Calculated properties

PBEsol gives AlIn3Sb4 in Cm, No. 8 an energy measured from that of the Cm ordering with an unlike-pair fraction of 42% of 4.690 meV per atom. PET-OMAD-S (machine-learned potential) gives Al3ScN4 in Cc, No. 9 an energy measured from that of the Cm ordering with an unlike-pair fraction of 42% of -9.133 meV per atom. PET-OMat-S (machine-learned potential) predicts that AlIn3As4 in Pm, No. 6 has an energy measured from that of the Cm ordering with an unlike-pair fraction of 42% of 5.147 meV per atom. r²SCAN gives SnSi3Ge4 in Pm, No. 6 an energy measured from that of the Cm ordering with an unlike-pair fraction of 42% of -6.162 meV per atom.